## C<sub>4</sub>H<sub>16</sub>In<sub>2</sub>N<sub>2</sub>S<sub>7</sub>Sb<sub>2</sub> [C2/c, monoclinic]
r²SCAN+rVV10 results
elastic stiffness constant C<sub>44</sub>: 6.4 GPa
elastic stiffness constant C<sub>55</sub>: 9.0 GPa
elastic stiffness constant C<sub>66</sub>: 8.8 GPa
elastic stiffness constant C<sub>15</sub>: -0.5 GPa
elastic stiffness constant C<sub>25</sub>: -0.3 GPa
elastic stiffness constant C<sub>35</sub>: 1.0 GPa

## CuFeP<sub>2</sub>O<sub>7</sub> [P1, triclinic]
r²SCAN+U results
elastic stiffness constant C<sub>44</sub>: 69.3 GPa
elastic stiffness constant C<sub>55</sub>: 51.1 GPa
elastic stiffness constant C<sub>66</sub>: 66.7 GPa
elastic stiffness constant C<sub>14</sub>: -6.9 GPa
elastic stiffness constant C<sub>15</sub>: 15.5 GPa
elastic stiffness constant C<sub>16</sub>: 18.5 GPa

## Sc<sub>4</sub>CBi<sub>2</sub>N [P-3m1, trigonal]
r²SCAN results
elastic stiffness constant C<sub>11</sub>: 194 GPa
elastic stiffness constant C<sub>12</sub>: 77.3 GPa
elastic stiffness constant C<sub>13</sub>: 49.1 GPa
elastic stiffness constant C<sub>33</sub>: 176 GPa
elastic stiffness constant C<sub>44</sub>: 41.5 GPa
elastic stiffness constant C<sub>14</sub>: -1.2 GPa

## Pd<sub>5</sub>In<sub>2</sub>Sn [I4/mmm, tetragonal]
r²SCAN results
elastic stiffness constant C<sub>11</sub>: 220 GPa
elastic stiffness constant C<sub>12</sub>: 69.8 GPa
elastic stiffness constant C<sub>13</sub>: 141 GPa
elastic stiffness constant C<sub>33</sub>: 159 GPa
elastic stiffness constant C<sub>44</sub>: 61.2 GPa
elastic stiffness constant C<sub>66</sub>: 0.0 GPa

## Sc<sub>2</sub>InN [Cmcm, orthorhombic]
r²SCAN results
elastic stiffness constant C<sub>11</sub>: 234 GPa
elastic stiffness constant C<sub>12</sub>: 43.2 GPa
elastic stiffness constant C<sub>13</sub>: 55.8 GPa
elastic stiffness constant C<sub>22</sub>: 171 GPa
elastic stiffness constant C<sub>23</sub>: 66.0 GPa
elastic stiffness constant C<sub>33</sub>: 237 GPa

## AgAu<sub>6</sub> [R-3, rhombohedral]
r²SCAN results
remark: elastically unstable
elastic stiffness constant C<sub>15</sub>: 22.9 GPa

## TaNb<sub>6</sub>Ge [R-3m, rhombohedral]
r²SCAN results
elastic stiffness constant C<sub>11</sub>: 248 GPa
elastic stiffness constant C<sub>12</sub>: 154 GPa
elastic stiffness constant C<sub>13</sub>: 130 GPa
elastic stiffness constant C<sub>33</sub>: 292 GPa
elastic stiffness constant C<sub>44</sub>: 36.8 GPa
elastic stiffness constant C<sub>14</sub>: -13.7 GPa

## Ag<sub>2</sub>SnSbTe<sub>4</sub> [P2/m, monoclinic]
r²SCAN+rVV10 results
elastic stiffness constant C<sub>44</sub>: 34.0 GPa
elastic stiffness constant C<sub>55</sub>: 31.6 GPa
elastic stiffness constant C<sub>66</sub>: 23.0 GPa
elastic stiffness constant C<sub>15</sub>: -11.3 GPa
elastic stiffness constant C<sub>25</sub>: 10.9 GPa
elastic stiffness constant C<sub>35</sub>: -3.2 GPa

## C<sub>8</sub>H<sub>6</sub>Br<sub>2</sub>Cu<sub>2</sub>N<sub>4</sub> [P2<sub>1</sub>/c, monoclinic]
r²SCAN+rVV10 results
elastic stiffness constant C<sub>46</sub>: -5.4 GPa

## La<sub>3</sub>GaSe<sub>2</sub> [Immm, orthorhombic]
r²SCAN+rVV10 results
elastic stiffness constant C<sub>44</sub>: 24.6 GPa
elastic stiffness constant C<sub>55</sub>: 68.5 GPa
elastic stiffness constant C<sub>66</sub>: 22.8 GPa

## Mg<sub>2</sub>Rh<sub>6</sub>C [Fm-3m, cubic]
r²SCAN results
elastic stiffness constant C<sub>11</sub>: 305 GPa
elastic stiffness constant C<sub>12</sub>: 163 GPa
elastic stiffness constant C<sub>44</sub>: 114 GPa

## LaZn<sub>2</sub> [Imma, orthorhombic]
r²SCAN results
elastic stiffness constant C<sub>11</sub>: 113 GPa
elastic stiffness constant C<sub>12</sub>: 34.6 GPa
elastic stiffness constant C<sub>13</sub>: 34.4 GPa
elastic stiffness constant C<sub>22</sub>: 94.9 GPa
elastic stiffness constant C<sub>23</sub>: 48.7 GPa
elastic stiffness constant C<sub>33</sub>: 49.1 GPa